amorphous In-Zn-O with In:Zn = 2:1, In atom (bonded to 6 O at 2.12 to 2.26 Å), non-defective cell, melt-quench realization 3; DFT (r2SCAN) (remark: such values missed their lab check, which had only other elements; a learned potential made the glass); C_Q (e²qQ/h) of ¹¹⁵In -53 MHz; asymmetry parameter η of the electric field gradient tensor 0.17
pristine Rh(111), O atom (bonded to C; O-C 1.18 Å; one of 4 alike) of intact adsorbed dicobalt hexacarbonyl tert-butylacetylene, adsorption density 1.01 nm⁻²; PBEsol ΔSCF on r²SCAN+rVV10 geometries (remark: its lab check passed, but had no case like this; partly dissociated, with a bond stretched by over 18%; at best metastable, as a reacted form is lower); O 1s core-level binding energy (CLBE, Fermi-level reference, aligned to one measured peak) 530.99 eV
H at the Σ5 [001] symmetric tilt grain boundary with (310) boundary plane in fcc Al, 0.99 at/nm² of solute; DFT (r2SCAN) (remark: this method missed its lab check); segregation energy at the most stable site, relative to the most stable site in bulk Al (negative = bound) -0.37 eV
AlN$_2$Ti in I4$_1$/amd, bound S–vacancy pair, with the vacancy on the Ti site,, 2 N adjacent to S, one Al relocated from its regular position to one of the Ti sites, including the cost of creating the vacancy, reference states: gaseous S$_2$ for S, pure Ti for the removed atom; PBEsol on rescaled r²SCAN geometries (remark: not checked against measurements); E$_{sol}$ (no ZPE) 6.41 eV; energy of dissolution (r2SCAN ZPVE included) 6.47 eV
AuAl2 in Fm-3m, free-standing 1.16 nm diameter [110] nanowire, 25 atoms per repeat, as Al16Au9, 300 K, current along the wire; RPBE on rescaled r²SCAN geometries (remark: not checked against measurements); ballistic-limit conductance (chemical potential shift Δμ = -0.2 eV) 10.5 G₀; ballistic-limit conductance (chemical potential shift Δμ = -0.1 eV) 8.68 G₀; ballistic-limit conductance (chemical potential shift Δμ = +0.1 eV) 8.96 G₀; ballistic-limit conductance (chemical potential shift Δμ = +0.2 eV) 8.84 G₀
amorphous In-Ga-Zn oxide (In:Ga:Zn = 3:2:1), O atom (bonded to 3 In; 3.24 Å from the defect) at interstitial H (charge +1; as a hydroxyl; nearest metals In at 2.3 Å, In at 2.5 Å, In at 2.6 Å, Zn at 2.7 Å and In at 2.8 Å); LAK on r²SCAN geometries (remark: such values missed their lab check; a learned potential made the glass); oxygen-17 quadrupolar coupling C_Q 4.76 MHz
bare Ge(100) slab with p(2×2) dimer buckling, surface Ge atom (bonded to H and 3 Ge; 0.7 Å below the adsorbate-free surface's top heavy atom) beside intact adsorbed SiHMe3, adsorption density 0.78 nm⁻²; HSE06 ΔSCF on r²SCAN+rVV10 geometries (remark: its lab check passed, but had no case like this; a 3p hole stands in for the 3d one); Ge 3d5/2 binding energy (referenced to the vacuum level of the adsorbate-free surface, calibrated to one measured line) 34.26 eV; Ge 3d5/2 core-level shift with respect to the substrate line 0.44 eV
(2×1) Si$_{0.5}$Ge$_{0.5}$(100) with one chlorine atom chemisorbed on each atom of the surface dimers, etch step (*Ge)SiCl3 + *Ge-Cl → *Ge + *Ge + SiCl4(g) (SiCl4 leaving, with a neighbour's Cl; once the site has reacted with 2 Cl2), at the Si that starts bonded to Cl at 2.07, Cl at 2.07, Cl at 2.08, Cl at 2.68 and Ge at 2.55 Å, whose 2.55 Å bond breaks, 1.22 nm² cell; r²SCAN+rVV10 (remark: includes the strain of a crowded layer; its k-points omit Γ, so the gap may be too wide; one random arrangement of the alloy); theoretical initial thin-slab band gap including surface states 1.55 eV; theoretical thin-slab bandgap (transition state, surface states included) 1.10 eV
the gas-phase dissociative electron attachment e⁻ + ZrCl3(NiPr2) → ZrCl2(NiPr2)⁻ + Cl; PBE0-D3(BJ)//ωB97X-D3(BJ) (remark: not checked against measurements); thermochemical onset at 0 K 4.42 eV
Si2N2O, recoiling Si atom, sinoite structure, axes c < b < a, bonded to 3 N and 1 O, 200-atom cell at 0 K, kicked about 3° off [010], 31° from pointing at a bonded neighbour, on a line that passes 0.9 Å from the N atom 1.5 Å ahead, one trajectory after a recoil of 51.4 eV; r²SCAN molecular dynamics; PKA displacement magnitude Δr(t = 3.6 fs) 0.65 angstrom; PKA displacement magnitude Δr(t = 4.84 fs) 0.85 angstrom; PKA displacement magnitude Δr(t = 7.62 fs) 1.22 angstrom; PKA displacement magnitude Δr(t = 10.89 fs) 1.62 angstrom; PKA displacement magnitude Δr(t = 16.4 fs) 2.21 angstrom; PKA displacement magnitude Δr(t = 24.82 fs) 3.03 angstrom
amorphous Ga-Zn-O with Ga:Zn = 1:2, Ga atom (bonded to 4 O; 3.43 Å from the defect) at interstitial H (charge -1; as a hydroxyl; nearest metals Zn at 2.4 Å, Zn at 2.4 Å, Ga at 2.5 Å, Zn at 2.9 Å and Zn at 3.1 Å); LAK on r²SCAN geometries (remark: such values missed their lab check; a learned potential made the glass; metals trap two of the electrons, and in HSE06 such forms are almost never as stable as charge +1; includes a lasting rearrangement of the glass); nuclear quadrupole coupling constant C_Q of ⁷¹Ga -11.0 MHz
bare Nb(100) surface, recoil ejection of Nb from the surface, kick along the outward normal to the outermost Nb, 9 Nb-Nb bonds to the surface, 0.87 nm² cell at 0 K; RPBE on r²SCAN geometries (remark: the same calculation in r2SCAN missed its lab check on differences between elements' cohesive energies); energy to remove a neutral Nb atom to infinity without relaxation 6.83 eV
TiSi$_2$ (titanium disilicide) in Cmcm, Ag atom occupying a Ti lattice site (Ag$_{\mathrm{Ti}}$), element-rich limits at μ$_i$ = μ$_i$(pure element) or where a vacancy formation energy reaches zero, other compounds neglected; DFT (r2SCAN) (remark: not checked against measurements); defect formation energy of dissolved Ag, Ti-rich chemical potentials, bulk Ag reference 4.54 eV; defect formation energy of dissolved Ag, Si-rich chemical potentials, bulk Ag reference 3.13 eV
hexagonal La2O3 in P-3m1, Si on La's site, charge -1, Cs symmetry, local vibrational mode: the highest of 2, mainly a stretch of O-Si; PBEsol at r²SCAN's lattice (remark: its lab check passed, but had no case like this; the structure may be metastable in r2SCAN); ω$_{harm}$ 632 1/cm
intermediate of the gas-phase silylation Ta((CH3)3CN)(N(CH3)2)3 + SiHCl3 → Ta((CH3)3CN)(N(CH3)2)2(SiCl3) + HN(CH3)2, spin multiplicity 1, reacting bonds limited to the existing Ta-N and the new H-N; ωB97X-D3(BJ); r_Ta–N (bond cleaved in the reaction) 2.40 angstrom; Ta-N MBO (bond broken on reaction) 0.34; r_H–Si (bond cleaved in the reaction) 3.18 angstrom; H-Si MBO (bond broken on reaction) 0.00; Ta–Si separation for the bond created by the reaction 3.80 angstrom; Ta-Si Mayer bond order (bond formed by the reaction) 0.00
the reaction CH2CCH(CH2)O* → CH2CH(O)CCH* + H* on Ir(100); optB88-vdW//rev-vdW-DF2 (remark: not checked against measurements); Δ$_r$E for separately adsorbed species -0.25 eV
dissociation of adsorbed SiH$_3$ into adsorbed SiH$_2$ and adsorbed H on the Si-terminated (011) surface of IrSi (b < a < c setting) precovered with 15.3 Si per nm², in-plane cell area 1.57 nm²; optB88-vdW//rev-vdW-DF2 (remark: not checked against measurements; the surface itself rearranges; the layer is metastable); Δ$_r$E for separately adsorbed species -0.79 eV
rutile titanium dioxide in P4$_2$/mnm, Rh atom occupying a Ti lattice site (Rh$_{\mathrm{Ti}}$), charge 0, spin 1/2, about C2h symmetry, nucleus: O with 3 Ti at 1.94 to 1.98 Å, 4.08 Å from the atom with the most spin, mean of 4 alike, the lower in isotropic coupling's size of 2 such; hybrid DFT (HSE06); ¹⁷O A$_{iso}$ -0.50 MHz; anisotropic ¹⁷O hyperfine coupling constant b (A∥ = a + 2b) -0.61 MHz; ¹⁷O NQCC 1.71 MHz; η$_Q$ 0.86; Voronoi atomic spin population ρ 0.003 electrons; PAW-sphere p spin population of the atom 0.002 electrons
antimony adatom on tungsten (211); DFT (PBEsol) (remark: not checked against measurements); energy of adsorption from the free atom (negative for stable adsorption) -5.518 eV
the reaction SiBr2* → SiBr* + Br* on Mo/Si-terminated tetragonal MoSi2(110); r²SCAN+rVV10//rev-vdW-DF2 (remark: not checked against measurements); Δ$_r$E for separately adsorbed species -0.16 eV
GaSb (gallium antimonide), Ga–H defect pair (Ga$_{\mathrm{Sb}}$–H$_{\mathrm{i}}$), lowest formation energy configuration for each q; hybrid DFT (HSE06) (remark: not checked against measurements); defect relaxation volume in charge state -1 at E$_F$ = E$_{VBM}$ 2.9 Å3; relaxation volume in charge state -1 with the Fermi level at the conduction band minimum -21.5 Å3; gradient of formation energy against tensile biaxial strain, (001) plane, charge -1, p-type limit (E$_F$ at VBM) -11 meV/%; dE_f/dε for uniaxial stress ∥ [110] (ε > 0 in tension, q = -1, E$_F$ = E$_{VBM}$, min. over orientations) -12 meV/%; max. dE_f/dε over orientations (uniaxial stress ∥ [110], tensile ε > 0, q = -1, E$_F$ = E$_{VBM}$) 1 meV/%
amorphous In-Zn oxide (In:Zn = 5:1), In atom (bonded to 5 O at 2.10 to 2.14 Å), defect-free, quenched sample 7; DFT (r2SCAN) (remark: such values missed their lab check, which had only other elements; a learned potential made the glass); C_Q (e²qQ/h) of ¹¹⁵In 280 MHz; asymmetry parameter η of the electric field gradient tensor 0.16
α-cristobalite SiO$_2$(101) with 4.9 Q3 silanols per nm², etch step (*O)2(*S)SiF + HF(g) + NH3(g) → (*O)(*S)SiF2 + *OH + NH3(g) (HF breaking the Si-O back bond, with NH3 as the proton's relay; S in place of one of the site's O neighbours), surface area of 1.63 nm² per cell; ωB97M-V//r²SCAN+rVV10 (remark: not checked against measurements; the product is barely a minimum); reaction energy to the adsorbed products, referenced to the separated reactants, excluding desorption -0.44 eV
wurtzite GaN in P63mc, B on Ga's site next to Be on Ga's site, charge 0, Cs symmetry, atom: the defect's Be, with 3 N as neighbours; DFT (r2SCAN); highest local vibrational mode (LVM) frequency with only this atom allowed to move 681 1/cm; single-atom vibrational frequency along the axis of intermediate stiffness with all other atoms frozen 662 1/cm; ν̃_E (softest axis, all other atoms fixed) 476 1/cm